[DFT-r2SCAN] Zn2Ag9Mg (P4/mmm, #123): Zn quadrupolar coupling constant C_Q (absolute value) = 0.425 MHz, highest Zn NQR frequency = 0.127 MHz
[DFT-HSE06] Bi2Co3Se2 (C2/m, #12): theoretical E_g = 0.00 eV
[r2SCAN+rVV10] GaSi2Te6 (C2/c, #15): Si–Te nearest-neighbor distance = 2.51 Å, Ga–Te nearest-neighbor distance = 2.61 Å
[DFT-r2SCAN] ZnPdNiHf (F-43m, #216) (remark: metallic, and in good metals electrons carry most of the heat): B/G ratio = 4.47, compressional wave velocity = 4.35 km/s, shear sound velocity = 1.80 km/s, average sound speed v_avg = 2.04 km/s, Debye temperature θ_D = 247 K, glass limit of κ_lat = 0.73 W/m-K
[DFT-r2SCAN] MgTi5In2 (Amm2): volumetric mass density = 5.40 g/cm^3
[DFT-r2SCAN] IrCo2Zr5 (I4/mcm, #140): free-carrier plasma frequency = 2.43 eV, Fermi velocity v_F (rms) = 2.24 ×10⁵ m/s, electrical resistivity times electron MFP = 20.2 ×10⁻¹⁶ Ω m², minimum plasma energy ħω_p = 2.34 eV, maximum plasma frequency = 2.62 eV, resistivity × MFP along the best axis = 17.9 ×10⁻¹⁶ Ω m²
[r2SCAN+U] ordered Na0.5Li0.5MnF3 (R3, #146): electron effective mass = 0.58 mₑ
[r2SCAN+rVV10] MgSb (Pnma, #62): V_zz(Mg) = 1.19 ×10²¹ V/m², quadrupole asymmetry parameter for magnesium = 0.56, Mg quadrupolar coupling constant C_Q (absolute value) = 5.73 MHz, highest Mg NQR frequency = 1.63 MHz, V_zz(Sb) = 39.2 ×10²¹ V/m², quadrupole asymmetry parameter for antimony = 0.26